Computed values

- Si3N4 on the polar faces of Al0.25Ga0.75N, N dangling bond (backed by two Ga and one Al) (charge +1; 0.6 Å into the Al0.25Ga0.75N from the interface at the N face (000-1) of Al0.25Ga0.75N; nearest its centre are N at 0.0 Å, Si at 1.8 Å and Al at 1.9 Å) in a stack: PBEsol on HSE06 geometries (remark: atoms' shifts narrowly missed their lab check; one small model of the interface; the defect has rebonded away from its first site) defect-induced N 1s core-level binding-energy shift without final-state effects, for an individual atom 2.9 Å from the defect centre 0.15 eV, defect-induced ΔE_B(N 1s) (initial state, one atom 3.1 Å from the defect center, 3rd highest of 3 distinct values there) 0.32 eV, initial-state contribution to the defect-induced N 1s binding-energy shift ΔE_B of an individual atom 3.1 Å from the defect center (algebraically 2nd highest of 3 distinct shifts at that distance) 0.45 eV, defect-induced initial-state N 1s binding-energy shift for one atom 3.1 Å from the defect center (highest value among 3 site types at that distance) 3.05 eV, defect-induced ΔE_B(N 1s) (initial state, one atom 3.2 Å from the defect center, 3rd highest of 3 distinct values there) 0.11 eV, initial-state contribution to the defect-induced N 1s binding-energy shift ΔE_B of an individual atom 3.2 Å from the defect center (algebraically 2nd highest of 3 distinct shifts at that distance) 0.23 eV